## Co6SiGe2 (space group P-62m, hexagonal), Al incorporated on the Ge sublattice, on 1 of 6 sublattice sites
HSE06 results
remark: doubtful: it includes the strain energy of another functional's geometry
substitution energy: -2.46 eV

## Ruddlesden-Popper Ba2SnO4 (space group I4/mmm), Rb substituting for Ba, 1 in 10
MACE-MPA-0 (machine-learned potential) results
substitution energy: 3.28 eV

## K2HgSnSe4 (space group I-42m), In substituting for Hg, 1 in 4
r2SCAN results
substitution energy: -0.23 eV

## PdAu2Zn5 (space group C2/m, monoclinic), Pt incorporated on the Pd sublattice, on 1 of 4 sublattice sites
HSE06 results
substitution energy: -0.10 eV

## Ca3Ni2Sn4 (space group C2/m), Ga substituting for Sn (9-fold site), 1 in 16
PBEsol results
substitution energy: 0.01 eV

## Na2LiTlCl6 (space group R3), Pb substituting for Na (site 1 of 2), 1 in 6
MS-B86bl results
remark: doubtful: it includes the strain energy of another functional's geometry
substitution energy: 1.57 eV

## Mg6ZnGa (space group I4/mmm, tetragonal), Li incorporated on the Ga sublattice, on 1 of 5 sublattice sites
HSE06 results
remark: doubtful
substitution energy: -0.03 eV

## In2GaP2As (space group Cm, monoclinic), Sb incorporated on the P sublattice (site 2 of 4), on 1 of 12 sublattice sites
r2SCAN+SOC results
remark: doubtful: it includes the strain energy of another functional's geometry
substitution energy: 0.78 eV